| formula | space group | system | functional | result |
|---|---|---|---|---|
| cubic Cu<sub>3</sub>Mn | Pm-3m | - | DFT-r2SCAN | mean formation energy of a set of vacancies 1.16 eV |
| cubic GaTi<sub>6</sub>Sb | Pm-3 | - | DFT-r2SCAN | crystal density 5.83 g/cm3; formation energy ΔE<sub>cp</sub> relative to the most competing phases 18 meV atom⁻¹; atomisation energy per atom 4.56 eV/atom; electronic density of states at the Fermi level N(E<sub>F</sub>) 0.97 per eV per atom |
| tetragonal ZrTe<sub>4</sub> | P4/mcc | - | DFT-r2SCAN | calculated bandgap energy 0.00 eV |
| ThCr2Si2-type Zn<sub>2</sub>BaP<sub>2</sub> | - | - | DFT-r2SCAN | rigidity modulus 33 GPa; elastic modulus (E) 84 GPa |
| orthorhombic Al<sub>3</sub>Ni<sub>2</sub>La<sub>5</sub> (111) | Cmcm | without spin polarization | DFT-r2SCAN | specific surface energy 0.95 J m-2 |
| rhombohedral Al<sub>4</sub>C<sub>3</sub> | R-3m | - | a search for surface states (r2SCAN) | calculated intrusion of empty surface bands into the bulk gap 0.09 eV; calculated band gap narrowing due to occupied surface states 0.00 eV; calculated energy range of the band gap covered by surface states 0.09 eV |
| Zn2VN3 | Cmc21 | (100) surface | the study of adsorption in HSE06 (starting from r2SCAN+rVV10's structures) | energy of adsorption of CO from the Heyd–Scuseria–Ernzerhof (HSE06) functional -0.35 eV |
| Ga4V2O9 | P-3c1 | - | DFT-HSE06 | calculated bandgap energy 2.49 eV |